Computed values

| compound | case | functional | remark | result |
|---|---|---|---|---|
| alpha-cristobalite SiO<sub>2</sub> (101) surface, single silanol coverage 4.9 /nm² | reaction O-H* + BCl3 → O-BCl2* + HCl (first ligand exchange), A = 1.63 nm² per surface cell | transition-state theory on ωB97M-V//r2SCAN+rVV10 | r2SCAN+rVV10 missed its lab check on barriers; a lower path may exist; other bonds change too | log10(k/s⁻¹) from the adsorbed state at 100 °C 7.3; log10(k/s⁻¹) from the adsorbed state at 200 °C 8.3 |
| 2×1-reconstructed Ge(100) with SH and H sharing each dimer and no alternation of the SH side along the row | reaction S-H* + InMe3 → S-InMe2* + CH4 (first ligand exchange), A = 1.28 nm² per surface cell | transition-state theory on HSE06-D3(BJ)//r2SCAN+rVV10 | r2SCAN+rVV10 missed its lab check on barriers | log10(k/s⁻¹) from the adsorbed state at 300 °C 7.2; log10(k/s⁻¹) from the adsorbed state at 400 °C 8.0 |
| α-Al<sub>2</sub>O<sub>3</sub>(0001) bearing 15.3 bridging OH per nm² (hydroxylated) | reaction O-H* + O-Ti(OH)3* → (O)2Ti(OH)2* + H2O (condensation; following O-H* + TiCl4 → O-TiCl3* + HCl and then O-TiCl3* + H2O → O-TiCl2(OH)* + HCl and then O-TiCl2(OH)* + H2O → O-TiCl(OH)2* + HCl and then O-TiCl(OH)2* + H2O → O-Ti(OH)3* + HCl; the grafted Ti is bonded to one O and two OH of the surface), in-plane supercell area of 1.37 nm² | transition-state theory on HSE06-D3(BJ)//r2SCAN+rVV10 | not checked against measurements; the products lie above the transition state | log₁₀[k(100 °C)/s⁻¹] for the barrier-crossing step 6.2; log₁₀[k(200 °C)/s⁻¹] for the barrier-crossing step 7.6; log₁₀[k(300 °C)/s⁻¹] for the barrier-crossing step 8.5; log₁₀[k(400 °C)/s⁻¹] for the barrier-crossing step 9.1 |
| otherwise H-terminated Si(001)-(2×1) | reaction Ge2H5* + H* → GeH2* + GeH4(g) (elimination from an adsorbed fragment; the group's GeH3 leaves with the other site's H, and its Ge atom bonds to that site) at the two atoms of one dimer (Ge-Ge2H5 and Ge-H), in-plane supercell area of 2.36 nm² | transition-state theory on HSE06-D3(BJ)//r2SCAN+rVV10 with a CCSD(T) cluster correction | not checked against measurements; this method's largest rise lies between other states | log₁₀[k(400 °C)/s⁻¹] for the barrier-crossing step -4.2; log₁₀[k(600 °C)/s⁻¹] for the barrier-crossing step 0.1; log₁₀[k(800 °C)/s⁻¹] for the barrier-crossing step 2.8; log₁₀[k(1000 °C)/s⁻¹] for the barrier-crossing step 4.7 |